[r2SCAN ΔSCF on r2SCAN+rVV10 geometries] Ru(0001), with a full layer of H in fcc hollows, surface Ru atom (bonded to H and 12 Ru; 2.1 Å below the adsorbate-free surface's top heavy atom; one of 3 alike) beside adsorbed atomic S, coverage 0.99 per nm²: Ru 3d5/2 core-level binding energy relative to EF (calibrated against one experimental peak) = 280.06 eV, Ru 3d5/2 binding energy shift relative to the substrate peak = 0.06 eV, initial-state contribution to the substrate-referenced ruthenium 3d5/2 binding-energy shift = 0.08 eV, Ru 3d5/2 core-level shift from the substrate line (final-state part only) = -0.02 eV
[RPBE ΔSCF on r2SCAN+rVV10 geometries] clean RuAl(110), surface Ru atom (bonded to H, 6 Al and 4 Ru, and to C of the adsorbate; 0.1 Å above the adsorbate-free surface's top heavy atom) beside reacted SiMe3Cl (split into C2H6Si (on Ru), CH3 (on Ru) and Cl (on Al and Ru)), coverage = 1.00/nm2 (remark: its lab check passed, but had no case like this; its calibration, in a metal, may not carry over; other products may be lower): Ru 3d5/2 core-level binding energy relative to EF (calibrated against one experimental peak) = 278.81 eV